With DFT-LDA, we obtain for the ZrSSe-on-SnS2 bilayer, with the ZrSSe layer ordered Se-Zr-S upward, going from AbC AbC to AbC BcA stacking by sliding (stacking order: bottom → top, anions: uppercase, in-plane lattices: strained to match) (remark: not checked against measurements) a peak interlayer shear stress (out of AbC AbC stacking) of 644 MPa.
With optB86b-vdW, we obtain for α-In2Se3-structured In2S3 bilayer, back to back with the fourfold sides outermost, AbBcA BaCcB → AbBcA CbAaC sliding (registry given bottom first, anions in caps) (remark: not checked against measurements; a layer's own planes slip at some shifts, so it may keep its form only by symmetry) a peak interlayer shear stress of 391 MPa.
Calculations on a bilayer of GaSe-type In2SSe (S-In-In-Se from the bottom) on GaSe-type In2SSe (Se-In-In-S from the bottom) sliding from AbbA BaaB to AbbA CbbC stacking (sites lettered from the bottom, anions in capitals) with r2SCAN+rVV10 (remark: not checked against measurements) yield a peak interlayer shear stress (out of AbbA BaaB stacking) of 375 MPa.
Calculations on a parallel bilayer of BN sliding from Ab Bc to Ab Ca stacking (under a vertical pressure of 4 GPa, sites lettered from the bottom, anions in capitals) with optB86b-vdW (remark: not checked against measurements) yield a peak interlayer shear stress of 581 MPa.
Calculations on the GaSe-type Ga2SeTe bilayer (upper layer Se-Ga-Ga-Te, lower layer Te-Ga-Ga-Se, from the bottom) sliding from AbbA BccB to AbbA CaaC stacking (registry given bottom first, anions in caps) with r2SCAN+rVV10 (remark: not checked against measurements; the shear stress is rough) yield a peak interlayer shear stress of 294 MPa.